| Crystal | Functional | Result |
|---|---|---|
| Al substituting for Ge in an amorphous Ti0.50(Si,Ge)0.50 contact film on Si0.5Ge0.5 (sample 3, site 13, 8 Ti and 1 Si neighbors) | r²SCAN (VASP, unrelaxed, k points: 4) | ΔE_seg (bulk reference) 0.06 eV; change in electron Schottky barrier height -0.001 eV |
| the insertion of InBr into H3Si-SiH3 | CCSD(T) (PySCF, basis: cc-pV(T+d)Z) | singlet–triplet gap of the inserting species 310.08 kJ mol⁻¹ |
| Si hop along the Si⁺–O–Si³⁺ bridge (across 28, ∠Si–O–Si = 150°) in model G of the SiO2/Si(110) interface at a strain of -3.0% | HSE06 (CP2K, on relaxed structures, arrangements: 3, test path: True) | migration energy 1.40 eV |
| boron substituted for germanium on the film side of the interface between amorphous Ti0.50(Si,Ge)0.50 and the Si0.5Ge0.5 substrate (sample 13, site 1, surrounded by 5 Ti and 1 Ge) | HSE06+SOC | ΔE_seg (bulk reference) -0.25 eV; change in electron Schottky barrier height 0.152 eV |
| sample 2 of the junction between Si0.5Ge0.5 and amorphous Ti0.33(Si,Ge)0.67 with As in place of Ge (atomic layer 1, site 4, first coordination shell: 2 Ti, 2 Ge, 1 Si) | HSE06+SOC | ΔE_seg (bulk reference) -1.03 eV; change in electron Schottky barrier height -0.298 eV |
| a (10-15) grain boundary in Ru, second form, with O in hole 2 | PET-MAD (a learned potential) | grain boundary segregation energy per defect -1.69 eV; GB excess volume 0.409 Å |
| -2%-strained copper (111) surface with adsorbed O atoms | the mean of r²SCAN and BEEF-vdW | E_ads(O) at 1/4 ML -1.42 eV; incremental adsorption energy of O from 1/4 to 1/2 ML coverage -0.05 eV; E_ads(O) from 1/2 to 1 ML 1.37 eV; ΔWF at 1/4 ML coverage 1.05 eV; O–surface stretching frequency at 1/4 ML 482 1/cm; energy change ΔE for reversing the order of the top two layers beneath an oxygen adlayer 0.00 eV/atom |
| C for Ge in plane 3 (site 3, with 2 Ge and 2 Si as neighbours) at a contact of amorphous Ti0.62(Si,Ge)0.38 on Si0.5Ge0.5, sample 1 | DFT-r2SCAN | ΔV (doped − undoped) -16.7 Å^3; energy left over after taking out the dopant atom 0.00069 eV; absolute value of the volume change that persists after the dopant is removed 0.34 Å^3 |
| Σ13(510) Cu grain boundary with C substituted at the tight site | r²SCAN (CP2K, on a learned potential's structure, mesh ang: 28, transmission mesh ang: 130) | area-specific resistance (ASR) 0.383 fΩ m² |
| a-Ti0.33Si0.67/Si interface model 4 with Sb_Si in plane 2 (site 2, 4 Si in the first shell) | HSE06+SOC | ΔE_seg (bulk reference) -0.7 eV; change in electron Schottky barrier height -0.321 eV |
| a (10-14) grain boundary in Ru with C in hole 1 | DFT-r2SCAN | grain boundary segregation energy per defect -1.66 eV; GB energy 0.87 J m-2; GB excess volume 0.385 Å; area-specific resistance (ASR) 0.675 fΩ m² |
| a Σ11(113) grain boundary in Cu with its roomy atom taken out and S for its tight atom, in a 2-fold cell | r²SCAN (our DFT code, on a learned potential's structure, cutoff ev: 520, mesh ang: 28, transmission mesh ang: 130) | area-specific resistance (ASR) 0.885 fΩ m² |
| O/Tc/Re/Tc(0001) at +1% strain | the mean of r²SCAN and BEEF-vdW | E_ads(O) at 1/4 ML -3.65 eV; incremental adsorption energy of O from 1/4 to 1/2 ML coverage -3.42 eV; E_ads(O) from 1/2 to 1 ML -2.86 eV; ΔWF at 1/4 ML coverage 0.32 eV; O–surface stretching frequency at 1/4 ML 502 1/cm; energy change ΔE for reversing the order of the top two layers beneath an oxygen adlayer 0.21 eV/atom |
| +4% strained Pt/Pt/Pd(111) slab with adsorbed O atoms | BEEF-vdW (Quantum ESPRESSO, free layers: 2, k points: 12, layers: 4) | E_ads(O) from 1/2 to 1 ML 0 eV |
| Si-doped Ir Σ3(111) GB (substitution at the open site, 2-fold cell) | r²SCAN (our DFT code, on a learned potential's structure, cutoff ev: 500, lead ang: 28, mesh ang: 28, transmission mesh ang: 130) | area-specific resistance (ASR) 0.8 fΩ m² |
| In_Si at the a-Ti0.50Si0.50/Si contact (sample 11, plane 1, site 1, neighbours: 3 Ti, 3 Si) | DFT-r2SCAN | ΔV (doped − undoped) 7.42 Å^3; energy left over after taking out the dopant atom 0.00091 eV; absolute value of the volume change that persists after the dopant is removed 0.13 Å^3 |
| O2 on the Rh(111) surface strained by -2% with 3/4 monolayer of preadsorbed oxygen | the mean of r²SCAN and BEEF-vdW | dissociation barrier of O2 1.08 eV; ΔE for dissociative adsorption of O2 -0.24 eV; work function prior to adsorption of O2 6.75 eV |
| a Σ3(111) grain boundary in Mo with N for its roomy atom, in a 2-fold cell | DFT-r2SCAN | grain boundary segregation energy per defect -1.43 eV; GB energy 1.39 J m-2; GB excess volume 0.472 Å |
| a Σ17(530) grain boundary in Mo, second form, with its roomy atom taken out and its tight atom taken out | r²SCAN (our DFT code, on a learned potential's structure, mesh ang: 32) | grain boundary segregation energy per defect -3.20 eV; GB energy 2.084 J m-2 |
| a-Ti0.50Si0.50/Si interface model 11 with Ga_Si in plane 3 (site 1, 4 Si in the first shell) | HSE06+SOC | ΔE_seg (bulk reference) -0.87 eV; change in electron Schottky barrier height 0.254 eV |
| Sb migration along Si⁴⁺-O-Si⁴⁺ in amorphous SiO2 (model A, across site 1, Si-O-Si angle 119°) | HSE06 (VASP, on a learned potential's structure) | migration energy 0.19 eV |
| N migration along Si¹⁺–Si¹⁺–O at the Si(111)/SiO2 interface (model B, entry 25, Si–Si distance 2.36 Å, Si–O–Si angle 134°) | DFT-HSE06 | E_f (relative to the atom in c-Si) -2.06 eV; ΔE of the hop 4.44 eV; migration energy 5.60 eV |
| B substituting for Si on the film side of the interface between Si and amorphous Ti0.33Si0.67 (sample 3, site 3, coordinated by 2 Ti and 4 Si) | HSE06+SOC | ΔE_seg (bulk reference) -0.57 eV; change in electron Schottky barrier height 0.01 eV |